* CoNi23Ga12Sb12 (space group C2/m): DFT-HSE06 calculated band gap 0.00 eV
* LiCuSiS3 (space group P21): r2SCAN+rVV10 D_calc 2.97 g/cm^3, ΔE vs. competing phases 8 meV/atom, cohesive energy 4.17 eV/atom
* elemental sodium (Na) (space group Im-3m), no spin: DFT-r2SCAN D_calc 1.01 g/cm^3, cohesive energy 1.08 eV/atom, Fermi-level density of states 0.448 per eV per atom; vs expt.: Na (Im-3m): density = 970 kg/m³ (at STP), cohesive energy = 107 kJ/mol (0 K)
* Zr3Pt4 (space group R-3): DFT-r2SCAN D_calc 13.76 g/cm^3, ΔE vs. competing phases 33 meV/atom, cohesive energy 6.83 eV/atom, Fermi-level density of states 0.49 per eV per atom